Calculated properties

[rev-vdW-DF2] SiHI adsorbate on the silicon-terminated (111) face of TiSi2 in the C54 structure: shortest Si(adsorbate)–Si(surface) bond length = 2.52 Å, shortest Si–Ti bond length between adsorbate and surface = 2.52 Å, d_Si–H of the adsorbed species = 1.50 Å, d_Si–I of the adsorbed species = 2.52 Å
[rev-vdW-DF2] Si3H8 adsorbed on Si-terminated TaSi2(10-12) (remark: some starts fell apart, so it may be short-lived): shortest Si(adsorbate)–Si(surface) bond length = 2.63 Å, shortest Si–Ta bond length between adsorbate and surface = 2.71 Å, shortest H–Ta bond length between adsorbate and surface = 1.89 Å, length of the longest Si-H bond within the adsorbed species = 1.73 Å, longest silicon-silicon bond length in the adsorbate = 2.38 Å
[rev-vdW-DF2] SiH3SiH2 adsorbed on Si-terminated Mo3Si(110) (remark: an adsorbate has partly split): shortest Si(adsorbate)–Si(surface) bond length = 2.31 Å, shortest Si–Mo bond length between adsorbate and surface = 2.50 Å, shortest H–Mo bond length between adsorbate and surface = 1.83 Å, length of the longest Si-H bond within the adsorbed species = 1.69 Å, Si-Si bond length of the adsorbed species = 2.71 Å
[rev-vdW-DF2] SiH adsorbed on Sc/Si-terminated ScSi(010) (axes c < a < b) (remark: the program warned about an electronic state): shortest Si(adsorbate)–Si(surface) bond length = 2.32 Å, shortest Si–Sc bond length between adsorbate and surface = 2.87 Å, d_Si–H of the adsorbed species = 1.63 Å
[rev-vdW-DF2] SiHBr2/t-WSi2(112) (Si-terminated) (remark: some starts fell apart, so it may be short-lived): shortest Si(adsorbate)–Si(surface) bond length = 2.34 Å, d_Br–Si of the adsorbed species = 2.25 Å, d_Si–H of the adsorbed species = 1.49 Å
[rev-vdW-DF2] SiF on Ni/Si-terminated NiSi(111): shortest Si(adsorbate)–Si(surface) bond length = 2.37 Å, shortest Si–Ni bond length between adsorbate and surface = 2.52 Å, d_F–Si of the adsorbed species = 1.62 Å
[rev-vdW-DF2] SiHF/t-MoSi2(112) (Si-terminated): shortest Si(adsorbate)–Si(surface) bond length = 2.29 Å, shortest Si–Mo bond length between adsorbate and surface = 2.55 Å, d_F–Si of the adsorbed species = 1.63 Å, d_Si–H of the adsorbed species = 1.50 Å
[rev-vdW-DF2] SiH3 adsorbate on NiSi2(111), Si-terminated: shortest Si(adsorbate)–Si(surface) bond length = 2.34 Å, d_Si–H of the adsorbed species = 1.50 Å